BaSr₂CaSe₃S in Pm, monoclinic was studied in HSE (remark: doubtful: it includes the strain energy of another functional's geometry), where its enthalpy of mixing ΔH_mix from the P2/m end members BaSr₂CaSe₄ and BaSr₂CaS₄ equals 11.12 meV per atom.